DFT results

palladium bismuth sulfide (Pd$_{3}$Bi$_{2}$S$_{2}$) [R-3m]; r2SCAN meta-GGA; calculated band gap 0.00 eV
ordered CGe$_{0.5}$Si$_{2.5}$ [Cm]; DFT (PBEsol); volume 15.1 Å³/atom
ZrNbSi$_{2}$O$_{8}$ [I-4m2]; SevenNet-l3i5 (machine-learned potential); shear modulus (Hill average) 84.07 GPa; Young's modulus (Hill average) 222.2 GPa; elastic constant C11 339.4 GPa; elastic constant C12 85.30 GPa; elastic constant C13 151.1 GPa; elastic constant C33 463.3 GPa
Sc3Al2N5 [R-3m], -3% biaxial strain in the (0001) plane; DFT (PBE); lattice constant a 2.987 Å; lattice constant c 38.06 Å; density 4.384 g/cm³; mean distance to the nearest neighbour 2.127 Å; shortest distance from Al to its first shell of neighbours 2.064 Å; longest distance from Al to its first shell of neighbours 2.086 Å
TiSiO4 [Pmc21]; rigid-ion Morse (force field) (remark: without LO-TO splitting); highest zone-center phonon 1065 cm-1
pseudocubic In$_{2}$CdSe$_{4}$; DFT (PBEsol); volume 28.3 Å³/atom
lead strontium zirconium oxide (PbSrZr$_{2}$O$_{6}$) [P4/mmm]; BLYP; volume 15.0 Å³/atom
Ge2SbGaTe5 [P3m1], +1.6% biaxial strain in the (0001) plane; rev-vdW-DF2; volume 28.8 Å³/atom
WP2 [Cmc21], +3.38% shear strain between [100] and [010]; DFT (PBEsol); mean distance to the nearest neighbour 2.257 Å; shortest distance from P to its first shell of neighbours 2.160 Å; longest distance from P to its first shell of neighbours 2.160 Å
bismuth tantalum carbide (BiTaC$_{2}$) [P3m1]; PBE+D3(BJ); volume 17.4 Å³/atom
ordered Hf$_{0.5}$Zr$_{0.5}$N [P-6m2], under biaxial strain of +0.75% in the (10-10) plane; DFT-LDA (remark: doubtful); mean Fermi velocity 4.751 10⁵ m/s
Y-Ti-Co-Ni compound YTiCoNi [Pmc2$_{1}$]; SevenNet-0 (machine-learned potential); formation energy -0.24 eV/atom
manganese iron selenide (MnFeSe$_{2}$) [P-3m1], ε = -2.4% along [0001], all other strain components zero; DFT (PBE); magnetic moment 1.24 μB/atom
Sn2GeSi [Pmm2]; GFN1-xTB (tight binding) (remark: without LO-TO splitting); highest zone-center phonon 345 cm-1
TiSSe, 2D form; DFT (PBE); density of states within about 0.2 eV of the Fermi level 0.230 states/eV per atom
hafnium titanium zirconium oxide (HfTiZr$_{2}$O$_{8}$) [P-42m], uniaxial [001] strain of -1.5%; GW (G₀W₀@PBE); calculated smallest direct gap 5.185 eV